DFT results

When the reaction O-H* + Ru(EtCp)2 → O-Ru(EtCp)* + EtCpH (Ru(EtCp)2 = bis(ethylcyclopentadienyl)ruthenium) at a full inhibitor layer of acetic acid (bound by AcOH + OH* → C2H3O2* + H2O; 3.4 per nm²) on a-SiO2 with an OH site density of 4.1 sites/nm² (10 Pa gas pressure, 1.45 nm² cell) is calculated with transition-state theory on r²SCAN+rVV10 (remark: not checked against measurements; one patch of a glass that a learned potential made; the slab has a lower form; with estimated vibrations), the Arrhenius activation energy of the reaction from the adsorbed state (250 °C) is 2.83 eV, the log10 of the prefactor of the reaction from the adsorbed state in s⁻¹ (250 °C) is 11.1, the log10 of the rate constant of the reaction from the adsorbed state in s⁻¹ (250 °C) is -16.2, the log10 of the reverse rate constant in s⁻¹ (250 °C) is 7.4 and the log10 of the reaction probability per collision (250 °C) is -27.7.
We ran PBEsol on HfO2 (polar orthorhombic Pca2₁) doped with Ca on 3.12% of the cation sublattice and charge-balanced by vacancies on 1.56% of O sites (one Hf31CaO63 quasi-random supercell as a single-domain (111) film, equibiaxial strain of +3%, Voigt axes set with 1 on the long axis and 3 on the polarization vector counted from the fluorite structure) (remark: not checked against measurements) and found that its elastic constant C44 is 65 GPa, its elastic constant C55 is 39 GPa and its elastic constant C66 is 81 GPa.
We ran r²SCAN on an O atom (bonded to 3 Ga; to 2 Ga and 1 Zn without the defect; 3.40 Å from the defect) at an O vacancy holding one H (charge -1; as H on metal; the missing O was bonded to 2 Ga and 1 Zn; nearest metals Ga at 1.3 Å, Ga at 2.0 Å, Zn at 2.1 Å, Ga at 3.1 Å and Ga at 3.3 Å) in amorphous gallium-zinc oxide (2:1 Ga:Zn) (remark: such values missed their lab check; a learned potential made the glass; metals trap two of the electrons, and in HSE06 such forms are almost never as stable as charge +1; the sign means little, as η is near 1) and found that its quadrupole coupling C_Q of ¹⁷O is 4.18 MHz and its field-gradient asymmetry η is 0.94.
When a 180°-twisted SnS2 bilayer with AbC AcB stacking (εxx = εyy = -2%, atomic planes listed from the bottom, A/B/C for anions and a/b/c for cations) is calculated with optB86b-vdW (remark: not checked against measurements), the electrostatic potential step (vacuum above minus below) is 10.4 mV, the interlayer shear mode of rigid layers is 19.0 cm-1, the interlayer breathing mode of rigid layers is 32.2 cm-1 and the mean electrostatic potential at the upper layer's atoms minus the lower's is 11.2 mV.
When a shorted capacitor of wurtzite AlN (0001) between Si-ended CoSi2(001) electrodes (8 cation planes thick, fluorite-type CoSi2 strained to fit the film, abrupt single-domain model) is calculated with RPBE on r²SCAN+rVV10 geometries (remark: not checked against measurements; an electrode reconstructed), the out-of-plane electric field in the film (negative if it opposes the polarization) is 6.3 MV/cm.
We ran HSE06 ΔSCF on the mean line of the regular Hf atoms inside the amorphous Hf0.5Zr0.5O2 in a stack of Hf0.5Zr0.5O2/SiO2 on Si(001) (remark: one small model of the interface) and found that its difference of the Hf 4f binding energy from that of gaseous HfF4 (the solid's counted from the valence band maximum of Si, and the gas's from the vacuum level) is -8.46 eV.
We ran ωB97M-V//ωB97X-D3(BJ) on gaseous RuMe2 (name: dimethylruthenium) (remark: a ground state's spin is unsure) and found that its Ru 5s share of the extra electron's orbital in the relaxed anion is 46 %, its Ru 4d share of the extra electron's orbital in the relaxed anion is 44 %, its C 2p share of the extra electron's orbital in the relaxed anion is 10 % and its root-mean-square radius of the extra electron's orbital in the relaxed anion is 1.8 Å.
When a surface Mo atom (bonded to 10 Mo, and to 2 C and Ru of the adsorbate; 0.1 Å above the adsorbate-free surface's top heavy atom; one of 2 alike) beside intact adsorbed RuCp2 on pristine Mo(110) (adsorbed at a surface density of 0.89 × 10¹⁴ per cm²) is calculated with r²SCAN+rVV10 (remark: partly dissociated, with a bond stretched by over 18%), the shortest bond length Mo-Mo is 2.72 Å, the longest bond length Mo-Mo is 3.18 Å, the shortest bond length Mo-C (to the adsorbate) is 2.39 Å, the longest bond length Mo-C (to the adsorbate) is 2.42 Å and the bond length Mo-Ru (to the adsorbate) is 2.81 Å.
We ran RPBE-D3//r²SCAN+rVV10 on Br adatom on OH/H-terminated Si(100)-(2×1) (one of each per dimer, all OH on the same side of the row) (adsorbate surface density 0.85 × 10¹⁸ m⁻²) (remark: not checked against measurements; a self-trapped state could be lower; the gap nearly closes, so it's sensitive to the cell and method) and found that its adsorption energy (negative if bound) is -1.45 eV and its adsorption energy (against half a free Br2 molecule) is -0.33 eV.
When CH2CHCH2 overlayer on Ir(211) (surface cell area 1.09 nm²) is calculated with r²SCAN+rVV10//rev-vdW-DF2, the mean formation energy per adsorbate (0.9 per nm², against CH4(g) and H2(g)) is 0.83 eV, the mean formation energy per adsorbate (1.8 per nm², against CH4(g) and H2(g)) is 0.88 eV, the mean formation energy per adsorbate (2.7 per nm², against CH4(g) and H2(g)) is 1.03 eV, the mean formation energy per adsorbate (3.7 per nm², against CH4(g) and H2(g)) is 1.36 eV, the mean formation energy per adsorbate (4.6 per nm², against CH4(g) and H2(g)) is 1.75 eV and the mean formation energy per adsorbate (5.5 per nm², against CH4(g) and H2(g)) is 2.07 eV.
We ran ωB97X-D3(BJ) on the gas-phase oxidative addition RhCp(CO) + CH3CH2I → Rh(C2H5)CpI(CO) and found that its reaction entropy at 298 K and 1 bar is -186.6 J/(mol K) and its zero-point contribution to the reaction enthalpy is 8.9 kJ/mol.
When the H-transfer step from adsorbed CCCH2CH(O)O to the W(110) surface, CCCH2CH(O)O* → CCCHCH(O)O* + H* is calculated with harmonic transition-state theory on r²SCAN+rVV10//rev-vdW-DF2 (remark: the same calculation in rev-vdW-DF2 missed its lab check on barriers), the log10 of the forward rate constant in s⁻¹ (200 °C) is 4.5, the log10 of the forward rate constant in s⁻¹ (300 °C) is 6.0, the log10 of the forward rate constant in s⁻¹ (400 °C) is 7.1 and the log10 of the backward rate constant in s⁻¹ (300 °C, per site at unit coverages) is 4.8.